Task: estimate the hybrid DFT (HSE06) result for near-interfacial V_O defect with one N atom added, a-Al2O3 on a-In3GaZn2O8 (2.6 Å deep in a-In3GaZn2O8, measured from interface 1) (remark: one site in one model; the glass itself may hold the carrier; includes a wider rearrangement of the stack; this method missed its lab check).
Answer: transition level above valence band of amorphous In3GaZn2O8 (+2/0) 1.58 eV and transition level above valence band of amorphous In3GaZn2O8 (+2/-1) 1.55 eV

Task: estimate the HSE06-D3//r2SCAN+rVV10 result for AlMe2(OiPr) adsorbed on Ge(100)-(2×1), with one H on each dimer atom (coverage 0.78 per nm², reacted: its O on 1 Ge, its Al on 1 Ge, inserted into a surface bond, and in the surface 1 Ge-Ge bond opened) (remark: not checked against measurements; counts from the monomer, though the vapour can be largely dimers; other products may be lower).
Answer: reactive adsorption energy from the gas (negative if exothermic) -0.83 eV

Q: What does harmonic transition-state theory on rev-vdW-DF2 give for the surface reaction Al(CH3)3F_ads → Al(CH3)3_ads + F_ads on single-crystal Ru(0001) (remark: this method missed its lab check on barriers; a bond is so stretched that an adsorbate may be little more than its pieces; a pose with a barely broken bond is lower; only an estimate, as no saddle converged)?
A: The log10 of the forward rate constant in s⁻¹ (200 °C) is -2.0, the log10 of the forward rate constant in s⁻¹ (300 °C) is 0.8 and the log10 of the forward rate constant in s⁻¹ (400 °C) is 2.8.

Q: What does r2SCAN on r2SCAN+rVV10 geometries give for a surface Mo atom (bonded to H and 10 Mo; level with the adsorbate-free surface's top heavy atom) beside reacted AlHMe2 (split into CH3Al (on Mo), H (on Mo) and CH3 (on Mo)) on adsorbate-free Mo(110) (surface concentration Γ = 0.89 nm⁻²) (remark: other products may be lower)?
A: The Bader charge of Mo (ground state) is 0.08 e and the Bader charge of Mo (with the core hole, counting its charge) is -0.35 e.

Q: What does PBEsol on HSE06 geometries give for an In-site vacancy next to an Al-for-Zn substitution in monoclinic InGaZnO4 (space group P2/m) (Ga and Zn ordered in rows, charge -1, spin 1/2, on the In site with 6 O at a mean 2.19 Å, about Cs symmetry, nucleus: Al with 4 O at 1.75 to 1.84 Å, part of the defect, 5.74 Å from the atom with the most spin) (remark: the isotropic part lacks core polarization)?
A: The isotropic ²⁷Al hyperfine coupling a is -0.14 MHz and the axial ²⁷Al hyperfine coupling b (A∥ = a + 2b) is 0.08 MHz.

Q: What does PBEsol + transition-state theory with r2SCAN vibrations give for cubic RhSi (space group P213) (Rh-rich by 0.2 at.%) (remark: the same calculation in r2SCAN missed its lab check on diffusion in compounds; a lower path may exist)?
A: The Arrhenius activation energy at 300 °C of the net-transport (not tracer) diffusivity of Si is 1.14 eV, the log10 of the net-transport (not tracer) diffusivity of Si in cm²/s at 100 °C is -18.3, the log10 of the net-transport (not tracer) diffusivity of Si in cm²/s at 300 °C is -12.9 and the log10 of the net-transport (not tracer) diffusivity of Si in cm²/s at 400 °C is -11.4.

Q: What does DFT (LDA) give for wurtzite AlN doped with 50% Er on the cation sites (fully relaxed, single Al24Er24N48 SQS, single domain) (remark: the same calculation in r2SCAN+rVV10 missed its lab check)?
A: The piezoelectric constant d33 is 42.0 pm/V, the piezoelectric constant d31 is -16.8 pm/V, the piezoelectric constant d15 is -2.9 pm/V and the piezoelectric constant d33,f of a clamped film (along c) is 17.02 pm/V.

Task: estimate the r2SCAN-D4/SMD//B3LYP-D4 result for the aqueous cleavage of the Zn-O bond of Zn(OH)(H2O)2-OIn(OH)2(H2O) (a cluster model of an oxide of In, Ga, Zn or Sn, such as IGZO or ITO) by F⁻ (3 extra explicit H2O, [etchant] = 1 M, incoming ligand coordinates to the metal first) (remark: this method missed its lab check; the change with temperature is unreliable; the metal has fewer neighbors than in many solids, so may react far more easily than its film; the metal may hold too few waters; ωB97M-V's barriers on metals are below measured ones; forms with a further bridge, which can be much lower, were left out).
Answer: log10 of the Eyring rate per bond in s⁻¹ (80 °C, 1 mol/L of etchant) 7.2

Task: estimate the transition-state theory on r2SCAN+rVV10 result for bis(diethylamino)silane adsorbed on amorphous SiO2 film surface with an areal OH density of 4.1/nm² (supercell area of 1.45 nm²) (remark: not checked against measurements; one patch of a glass that a learned potential made; the reference surface relaxed to a lower form; the slab has a lower form).
Answer: Arrhenius activation energy of molecular desorption (250 °C) 1.07 eV, log10 of the prefactor of molecular desorption in s⁻¹ (250 °C) 19.6, log10 of the rate constant of molecular desorption in s⁻¹ (150 °C) 6.8, log10 of the rate constant of molecular desorption in s⁻¹ (250 °C) 9.2, log10 of the rate constant of molecular desorption in s⁻¹ (350 °C) 10.9 and log10 of the rate constant of molecular desorption in s⁻¹ (450 °C) 12.0

Q: What does r2SCAN+rVV10 give for polar orthorhombic (Pca21) Hf0.5Zr0.5O2 with Sm on 6.25% of the cation sites and compensating vacancies on 1.56% of the O sites (stress-free, one quasi-random Hf15Zr15Sm2O63 cell, uniform polarization reversal with oxygen crossing the cation planes, through Pbcm)?
A: The mean travel of the anions relative to the cations is 0.700 Å and the effective charge of an anion over its travel is -2.03 e.

Q: What does HSE06 ΔSCF on r2SCAN+rVV10 geometries give for an O atom (bonded to C; one of 2 alike) of gaseous dicarbonyl(cyclopentadienyl)(ethyl)ruthenium (RuCpEt(CO)2) (isolated molecular species) (remark: its lab check passed, but lacked some of these elements)?
A: The core-level O 1s binding energy (from the vacuum level, calibrated to one measured line) is 538.85 eV and the core-level O 1s binding-energy shift (relative to O bonded to 2 H in gaseous H2O) is -1.05 eV.

Task: estimate the r2SCAN ΔSCF on r2SCAN+rVV10 geometries result for a C atom (in C9H15Pt; bonded to 2 H and C, and to Ir of the surface) of the adsorbed product of the step Pt(MeCp)Me3 → C9H15Pt* + H* (Pt(MeCp)Me3 dissociates at a C-H bond of the ring's methyl) on adsorbate-free Ir(111) (surface concentration Γ = 0.98 nm⁻²) (remark: its lab check passed, but had no case like this; the product may have lower forms).
Answer: core-level C 1s binding energy (from the Fermi level, calibrated to one measured line) 283.78 eV

Q: What does RPBE//rev-vdW-DF2 give for the reaction Al(CH3)3* → Al(CH3)2* + CH3* on Al-terminated θ-CuAl2(001) precovered with 15.7 Al per nm² (A = 1.46 nm²) (remark: the surface itself rearranges; the top lies below the separated reactants or products)?
A: The reverse activation barrier from the separately adsorbed products is 0.51 eV, the energy of the transition state relative to the gas-phase reactant is -0.14 eV and the energy of the transition state less that on the clean surface, both relative to the gas is -0.23 eV.

Task: estimate the HSE06 on r2SCAN+rVV10 geometries result for the 6-cation-layer free-standing (001) slab of C2/m θ-Al2O3 (indexed with a = 11.8 Å, b = 2.9 Å, c = 5.6 Å, clean slab biaxially strained by +2%) (remark: not checked against measurements).
Answer: surface energy (mean of both faces, relative to the equally strained crystal) 1.64 J/m², energy relative to the bulk α (corundum, R-3c) phase without strain 367.3 meV per cation, energy of the equally strained crystal that it was cut from relative to the bulk α (corundum, R-3c) phase without strain 64.6 meV per cation and magnitude of the difference between its faces' vacuum levels 0.00 eV

Task: estimate the r2SCAN+rVV10 on rescaled rev-vdW-DF2 geometries result for P in place of one Ru atom 2.1 Å below the Al/Ru-terminated RuAl(110) surface (remark: the same calculation in rev-vdW-DF2 missed its lab check on pure metals; the slab may have a lower magnetic state).
Answer: substitution energy (P taken from gaseous PH3 minus 3/2 H2, Ru returned to solid Ru) 0.21 eV and segregation energy (from the like site 4.2 Å deep, negative if this site is favored) -0.69 eV

Q: What does PBE0-D3(BJ) give for gaseous NbCl5(PMe3)?
A: The dipole moment is 5.91 D, the HOMO energy is -7.84 eV, the theoretical HOMO-LUMO gap is 4.21 eV, the zero-point energy is 319.4 kJ/mol, the standard entropy at 298 K is 551 J/(mol K) and the harmonic wavenumber of the strongest infrared band is 376 cm-1.

Task: estimate the ωB97M-V//ωB97X-D3(BJ) result for gaseous CoCl2(NH3)⁺ (quintet, cation of: amminedichlorocobalt) (remark: the triplet is spin-contaminated, so the true gap may differ much).
Answer: electronic energy of the triplet relative to the quintet 0.44 eV

Q: What does rev-vdW-DF2//r2SCAN+rVV10 give for the reaction [C2H5O]* + HfCl4 → Cl* + [C2H5O]HfCl3 at a full inhibitor layer of ethanol (bound by EtOH + OH* → C2H5O* + H2O; 5.6 per nm²), less one molecule per cell, on Cu2O(100) with bridging OH at an areal density of 5.6/nm², standing in for copper's native oxide (supercell area of 1.43 nm²) (remark: not checked against measurements; in the adsorbed product the ligand only bridges to the surface; other bonds change too)?
A: The reaction energy (from the separated reactants to the adsorbed products) is -0.42 eV.

Task: estimate the DLPNO-CCSD(T)/CBS//B3LYP-D4 plus ωB97M-V/SMD solvation result for the oxidation of the Si–H bond in the silicon cluster model SiH2(SiH3)–H by HO2⁻ in aqueous solution (3 more waters included explicitly, 1 mol dm⁻³ etchant, oxidation proceeds stepwise) (remark: this method missed its lab check).
Answer: Gibbs energy of the reactant complex relative to the separated reactants (25 °C) 29.7 kJ/mol, Gibbs energy of the first transition state relative to the separated reactants (Si-O forms, 25 °C) 34.0 kJ/mol, Gibbs energy of the intermediate relative to the separated reactants (adduct, 25 °C) 24.0 kJ/mol, Gibbs energy of the second transition state relative to the separated reactants (H-O forms, Si-H breaks, O-O breaks and H transfer, 25 °C) 70.5 kJ/mol and Gibbs energy of the product complex relative to the separated reactants (25 °C) -428.0 kJ/mol

Task: estimate the r2SCAN ΔSCF on r2SCAN+rVV10 geometries result for a Cl atom (bonded to Hf; one of 2 alike) of intact adsorbed HfCl4 on CoSi2(111) without adsorbates, its outer trilayer consisting of one Co plane between two Si planes (surface concentration Γ = 0.91 nm⁻²) (remark: not checked against measurements; at best metastable, as a reacted form is lower).
Answer: core-level Cl 2p3/2 binding-energy shift (relative to Cl bonded to Hf in gaseous HfCl4, after adding the adsorbate-free surface's work function) -2.60 eV, initial-state part of the Cl 2p3/2 shift (relative to Cl bonded to Hf in gaseous HfCl4, after adding the adsorbate-free surface's work function) -0.56 eV and final-state (screening) part of the Cl 2p3/2 shift (relative to Cl bonded to Hf in gaseous HfCl4, after adding the adsorbate-free surface's work function) -2.04 eV

Q: What does hybrid DFT (HSE06) give for a Ni-for-Hf substitution in monoclinic HfO2 (space group P21/c) (μ_tot(q = +2) = 2 μB, μ_tot(q = +1) = 1 μB) (remark: the same atoms are lower as another defect; such values missed their lab check)?
A: The effective phonon energy (charge +2, along the +2/+1 configuration coordinate) is 27 meV, the relaxation energy (charge +1, from the geometry of charge +2) is 0.99 eV, the Huang Rhys factor (charge +1, from the geometry of charge +2) is 27 and the effective phonon energy (charge +1, along the +2/+1 configuration coordinate) is 30 meV.

Task: estimate the transition-state theory on ωB97M-V//r2SCAN+rVV10 result for bis(ethylbenzene)molybdenum adsorbed on amorphous Si3N4 with 4.3 NH2 and 4.3 NH per nm² (1.16 nm² cell, gas at 10 Pa) (remark: not checked against measurements; a structure isn't fully relaxed; crowded by its periodic images; one patch of a glass that a learned potential made; the slab has a lower form).
Answer: log10 of the equilibrium fractional coverage by the intact molecule, ignoring reactions (250 °C) -3.5

Task: estimate the r2SCAN+rVV10 result for an O atom (bonded to C, and to Ti of the surface; accepting an H bond from O) of intact adsorbed acetylacetone (enol) on clean TiN(100) surface (surface concentration Γ = 0.86 nm⁻²).
Answer: bond length O-C 1.35 Å, bond length O-Ti (to the surface) 2.00 Å, hydrogen-bond length from H to its acceptor (accepted from O) 1.73 Å and height above the adsorbate-free surface's top heavy atom 2.0 Å

Task: estimate the harmonic transition-state theory on RPBE//rev-vdW-DF2 result for the reaction CO2* → CO* + O* on Rh(111) precovered with 6.0 CO per nm² (1.01 nm² cell).
Answer: log10 of the backward rate constant in s⁻¹ (300 °C, per site at unit coverages) 2.7 and log10 of the reaction probability per collision from the gas (300 °C, if the layer doesn't block it) -15.5

Q: What does DFT (r2SCAN) give for an O atom (bonded to 4 Zn; 2.74 Å from the defect) at an O vacancy holding one H (charge +1; as H on metal; the missing O was bonded to 2 In and 1 Zn; nearest metals Zn at 1.8 Å, In at 2.1 Å, Zn at 2.7 Å, In at 2.7 Å and Zn at 2.9 Å) in amorphous indium-zinc oxide (1:3 In:Zn) (remark: not checked against measurements; a learned potential made the glass; includes a lasting rearrangement of the glass; without the cell's charged background, about 0.2 eV higher per unit of positive charge; with the core hole its sign may differ)?
A: The initial-state O 1s binding-energy shift (relative to its element's mean in the defect-free film) is 0.11 eV and the initial-state O 1s binding-energy shift (relative to the same atom without the defect) is -0.08 eV.

Q: What does r2SCAN with semicore states give for a Ga atom (bonded to 4 O at 1.78 to 1.92 Å) in In-Ga-Zn oxide (amorphous, 4:2:3 metal atomic ratio) (sample 4, generated by quenching, no defect introduced) (remark: such values missed their lab check; a learned potential made the glass)?
A: The quadrupole coupling C_Q of ⁷¹Ga is -27.2 MHz.

Task: estimate the PBEsol + Landauer transport result for the Σ21 (4-21)[11-2] symmetric tilt grain boundary in fcc Cu (remark: the same calculation in r2SCAN missed its lab check).
Answer: specific resistance 0.104 fΩ m², mean electron reflection probability 10.6 % and Landauer conductance per area 1.025 ×10¹⁵ S/m²

Task: estimate the r2SCAN+rVV10 result for m-phase Hf0.5Zr0.5O2 (P21/c) with a titanium content of 12.5% of all cations (on a (001) polar-phase template at 0% epitaxial strain, in its own energetically favored orientation, one Hf14Zr14Ti4O64 quasirandom configuration).
Answer: mean Born effective charge of Ti 5.14 e, mean Born effective charge of Hf 5.24 e, mean Born effective charge of Zr 5.30 e and mean Born effective charge of O -2.63 e

Task: estimate the r2SCAN+rVV10 result for the reaction Zr(OCH3)2* + F* + CH3OH(g) → Zr(OCH3)3* + HF(g) at a top Zr atom (originally bonded to already come out onto the surface, 6.4 Å from its site, and has 6 F) on fluorinated m-ZrO2(-111) with 18.0 F/nm² (restructured surface, 1.33 nm² supercell) (remark: not checked against measurements; includes a rearrangement of the surface; the surface has many rebuilt forms, and lower ones may exist; the surface is metastable, as it has a lower form).
Answer: reaction energy of the ligand's uptake 0.26 eV

Q: What does scalar-relativistic PBE0 give for an isolated system of two neutral helium atoms (lowest-lying state found, classical elastic scattering, repulsive part of the interaction, vs. relative kinetic energy) (remark: the same calculation in r2SCAN missed its lab check on noble gases' repulsion below 80 eV)?
A: The momentum-transfer cross section (at 100 eV) is 0.306 Å² and the momentum-transfer cross section (at 300 eV) is 0.0825 Å².

Q: What does r2SCAN+rVV10 give for polar o-HfO2 co-doped with cation-site Ta (3.12%) and anion-site N (1.56%) (zero pressure, one Hf31TaO63N SQS)?
A: The effective coordination number of N is 3.6 and the mean bond length of N is 2.095 Å.

Q: What does B2GP-PLYP-D3(BJ)//ωB97X-D3(BJ) give for the gas-phase dissociative electron attachment e⁻ + Si(O)MeCl → Si(O)Me⁻ + Cl (remark: not checked against measurements)?
A: The thermochemical threshold energy at 0 K is 2.70 eV.